Calculated properties

[CAM-B3LYP] monoclinic CaTiP2O8 in C2/m, no. 12: onset of strong absorption (10 per μm) = 7.782 eV, reflectance at 589 nm = 6.013 %, refractive index at 589 nm = 1.650, extinction coefficient at 589 nm = 0.000, refractive index at 193 nm = 1.839, extinction coefficient at 193 nm = 0.000
[HSE06] MgSiO3 post-perovskite in Cmcm, no. 63, pressurized to 1.5 GPa: onset of strong absorption (10 per μm) = 8.534 eV, reflectance at 589 nm = 6.828 %, refractive index at 589 nm = 1.708, extinction coefficient at 589 nm = 0.000, refractive index at 193 nm = 1.839, extinction coefficient at 193 nm = 0.000 [experimental value: MgSiO3 (clinoenstatite) at ambient pressure: refractive index 1.654 (at 589 nm, single listed index)]
[r2SCAN] orthorhombic BeCd3Se2Te2 in Pmm2, no. 25, cell parameters taken from BeHg3Se2Te2: onset of strong absorption (10 per μm) = 2.519 eV, reflectance at 589 nm = 24.84 %, refractive index at 589 nm = 2.969, extinction coefficient at 589 nm = 0.221, refractive index at 193 nm = 1.728, extinction coefficient at 193 nm = 2.042
[r2SCAN] hexagonal CdZnSSe in P63mc, no. 186: onset of strong absorption (10 per μm) = 3.194 eV, reflectance at 589 nm = 20.39 %, refractive index at 589 nm = 2.634, extinction coefficient at 589 nm = 0.170, refractive index at 193 nm = 2.303, extinction coefficient at 193 nm = 1.768
[AM05] cubic KNbO3: onset of strong absorption (10 per μm) = 2.169 eV, reflectance at 589 nm = 30.42 %, refractive index at 589 nm = 3.430, extinction coefficient at 589 nm = 0.304, refractive index at 193 nm = 1.683, extinction coefficient at 193 nm = 0.707 [experimental value: KNbO3 (Amm2): refractive index 2.3]
[HSE06+D3(BJ)] rhombohedral PtN2O2 in R-3m, no. 166, uniaxial ε_[1-100] = +2.4%, ε⊥ = 0: onset of strong absorption (10 per μm) = 3.752 eV, reflectance at 589 nm = 14.88 %, refractive index at 589 nm = 2.256, extinction coefficient at 589 nm = 0.000, refractive index at 193 nm = 1.628, extinction coefficient at 193 nm = 1.392
[RS-DDH] MgTe in P42/mnm, +1% uniaxial strain along [100]: onset of strong absorption (10 per μm) = 4.350 eV, reflectance at 589 nm = 15.26 %, refractive index at 589 nm = 2.282, extinction coefficient at 589 nm = 0.000, refractive index at 193 nm = 2.244, extinction coefficient at 193 nm = 2.149
[HSE06] monoclinic MgBe2S3 in Cc, no. 9: onset of strong absorption (10 per μm) = 5.880 eV, reflectance at 589 nm = 13.87 %, refractive index at 589 nm = 2.187, extinction coefficient at 589 nm = 0.000, refractive index at 193 nm = 3.291, extinction coefficient at 193 nm = 0.364
[HSE06] BiAlF6 in R-3: onset of strong absorption (10 per μm) = 7.318 eV, reflectance at 589 nm = 4.676 %, refractive index at 589 nm = 1.552, extinction coefficient at 589 nm = 0.000, refractive index at 193 nm = 1.842, extinction coefficient at 193 nm = 0.000
[rev-vdW-DF2] HfOI2 in R3m, at 1 GPa: onset of strong absorption (10 per μm) = 2.556 eV, reflectance at 589 nm = 28.82 %, refractive index at 589 nm = 3.312, extinction coefficient at 589 nm = 0.137, refractive index at 193 nm = 1.976, extinction coefficient at 193 nm = 1.568
[r2SCAN] Nb2S5 in Pnma: onset of strong absorption (10 per μm) = 1.684 eV, reflectance at 589 nm = 44.98 %, refractive index at 589 nm = 4.296, extinction coefficient at 589 nm = 1.785, refractive index at 193 nm = 1.623, extinction coefficient at 193 nm = 1.733
[HSE06] tetragonal Rb2SnH5F in I4mm, no. 107, +2.25% uniaxial strain parallel to [100]: onset of strong absorption (10 per μm) = 5.570 eV, reflectance at 589 nm = 6.091 %, refractive index at 589 nm = 1.655, extinction coefficient at 589 nm = 0.000, refractive index at 193 nm = 2.116, extinction coefficient at 193 nm = 0.429